BaLaAgTe<sub>3</sub> (P2<sub>1</sub>/m) by r²SCAN+rVV10 => mean Bader charge (Ag) 0.05 e, mean Bader charge (Ba) 1.42 e, mean Bader charge (La) 1.74 e, mean Bader charge (Te) -1.07 e
Li2Mg2RhPdZn2 (P-4m2) by r2SCAN => mean Bader charge (Li) 0.84 e, mean Bader charge (Mg) 1.50 e, mean Bader charge (Rh) -2.13 e, mean Bader charge (Pd) -1.86 e, mean Bader charge (Zn) -0.34 e
Sc<sub>3</sub>Ru<sub>3</sub>SiAs<sub>2</sub> (P-62m) by r2SCAN => mean Bader charge (Sc) 1.61 e, mean Bader charge (Ru) -0.82 e, mean Bader charge (Si) 0.26 e, mean Bader charge (As) -1.31 e
Mg2Zn2In3 (Cmmm) by r2SCAN => mean Bader charge (Mg) 1.52 e, mean Bader charge (Zn) -0.96 e, mean Bader charge (In) -0.37 e
MnRuAs (P-62m) by r2SCAN => mean Bader charge (Mn) 0.93 e, mean Bader charge (Ru) -0.34 e, mean Bader charge (As) -0.59 e
C11H10Br2N4 (C2/c) by r²SCAN+rVV10 => mean Bader charge (C) 0.35 e, mean Bader charge (H) 0.15 e, mean Bader charge (N) -1.31 e, mean Bader charge (Br) -0.08 e
V<sub>4</sub>MoRh<sub>5</sub> (P4/mmm) by r2SCAN => mean Bader charge (V) 1.06 e, mean Bader charge (Mo) 0.67 e, mean Bader charge (Rh) -0.98 e
Na2YbP2O7 (P-1) by r2SCAN => mean Bader charge (Na) 0.90 e, mean Bader charge (Yb) 1.71 e, mean Bader charge (P) 3.85 e, mean Bader charge (O) -1.60 e
TbCo9Si4 (I4/mcm, no. 140) by r2SCAN => mean Bader charge (Tb) 1.72 e, mean Bader charge (Co) -0.26 e, mean Bader charge (Si) 0.17 e
Sc<sub>2</sub>RuGa<sub>2</sub> (C2/m) by r2SCAN => mean Bader charge (Sc) 1.51 e, mean Bader charge (Ru) -1.48 e, mean Bader charge (Ga) -0.77 e
C2H6KNO4S2 (P21/c) by r²SCAN+rVV10 => mean Bader charge (K) 0.90 e, mean Bader charge (C) -0.22 e, mean Bader charge (O) -1.41 e, mean Bader charge (N) -1.79 e, mean Bader charge (H) 0.10 e, mean Bader charge (S) 3.17 e
DyPd2Ge2 (I4/mmm) by r2SCAN => mean Bader charge (Dy) 1.69 e, mean Bader charge (Pd) -0.61 e, mean Bader charge (Ge) -0.23 e
VFeZn2 (I4/mmm) by r2SCAN => mean Bader charge (V) 0.79 e, mean Bader charge (Fe) -0.32 e, mean Bader charge (Zn) -0.23 e
Y<sub>2</sub>FeGa<sub>3</sub> (P6<sub>3</sub>/mmc) by r2SCAN => mean Bader charge (Y) 1.46 e, mean Bader charge (Fe) -0.36 e, mean Bader charge (Ga) -0.85 e
In<sub>2</sub>CrZr<sub>2</sub>Se<sub>6</sub> (C2/m) by r²SCAN+rVV10 => mean Bader charge (In) 0.70 e, mean Bader charge (Cr) 1.16 e, mean Bader charge (Zr) 1.98 e, mean Bader charge (Se) -1.09 e
triplite-type Cd<sub>2</sub>(PO<sub>4</sub>)F by r2SCAN => mean Bader charge (Cd) 1.46 e, mean Bader charge (P) 3.87 e, mean Bader charge (O) -1.50 e, mean Bader charge (F) -0.78 e
TlGaCl<sub>4</sub> (P2<sub>1</sub>/m) by r²SCAN+rVV10 => mean Bader charge (Tl) 0.80 e, mean Bader charge (Ga) 1.65 e, mean Bader charge (Cl) -0.61 e
BaYCuO3 (Cmcm) by r2SCAN => mean Bader charge (Ba) 1.50 e, mean Bader charge (Y) 2.20 e, mean Bader charge (Cu) 0.45 e, mean Bader charge (O) -1.38 e
alpha-CeIr<sub>2</sub>Si<sub>2</sub> by r2SCAN => mean Bader charge (Ce) 1.58 e, mean Bader charge (Ir) -1.48 e, mean Bader charge (Si) 0.68 e
BaSc<sub>2</sub>Si<sub>3</sub>O<sub>10</sub> (P2<sub>1</sub>/m) by r2SCAN => mean Bader charge (Ba) 1.66 e, mean Bader charge (Sc) 2.17 e, mean Bader charge (Si) 3.32 e, mean Bader charge (O) -1.60 e
MnPd4Zn (C2/m) by r2SCAN => mean Bader charge (Mn) 0.90 e, mean Bader charge (Pd) -0.35 e, mean Bader charge (Zn) 0.49 e
Rb<sub>2</sub>KV<sub>2</sub>F<sub>7</sub> (I4/mmm) by r²SCAN+U => mean Bader charge (Rb) 0.89 e, mean Bader charge (K) 0.90 e, mean Bader charge (V) 1.61 e, mean Bader charge (F) -0.84 e
Mn<sub>5</sub>(AsO<sub>4</sub>)<sub>3</sub>Cl (P6<sub>3</sub>/m) by r²SCAN+U => mean Bader charge (Mn) 1.59 e, mean Bader charge (As) 2.80 e, mean Bader charge (O) -1.30 e, mean Bader charge (Cl) -0.75 e
Na<sub>3</sub>FePd<sub>2</sub>O<sub>6</sub> (P-1) by r²SCAN+U => mean Bader charge (Na) 0.87 e, mean Bader charge (Fe) 1.88 e, mean Bader charge (Pd) 1.19 e, mean Bader charge (O) -1.14 e
AgBiO(SeO<sub>4</sub>) (C2/c) by r2SCAN => mean Bader charge (Ag) 0.68 e, mean Bader charge (Bi) 2.06 e, mean Bader charge (Se) 2.92 e, mean Bader charge (O) -1.13 e
LiLaNpO<sub>5</sub> (C2/c) by r²SCAN+U => mean Bader charge (Li) 0.90 e, mean Bader charge (La) 2.21 e, mean Bader charge (Np) 2.81 e, mean Bader charge (O) -1.18 e
VGa (P2<sub>1</sub>/m) by r2SCAN => mean Bader charge (V) 0.61 e, mean Bader charge (Ga) -0.61 e
SrPtSn (Pnma) by r2SCAN => mean Bader charge (Sr) 1.37 e, mean Bader charge (Pt) -1.51 e, mean Bader charge (Sn) 0.14 e
NbNi3Si2 (C2/m) by r2SCAN => mean Bader charge (Nb) 1.30 e, mean Bader charge (Ni) -0.57 e, mean Bader charge (Si) 0.21 e
RbKSiSe<sub>3</sub> (C2/m) by r²SCAN+rVV10 => mean Bader charge (Rb) 0.82 e, mean Bader charge (K) 0.82 e, mean Bader charge (Si) 2.23 e, mean Bader charge (Se) -1.29 e
ScRu<sub>4</sub>Sn<sub>6</sub> (I-42m) by r2SCAN => mean Bader charge (Sc) 1.61 e, mean Bader charge (Ru) -0.86 e, mean Bader charge (Sn) 0.31 e
Mn<sub>3</sub>Sb<sub>2</sub> (R-3m) by r2SCAN => mean Bader charge (Mn) 0.44 e, mean Bader charge (Sb) -0.66 e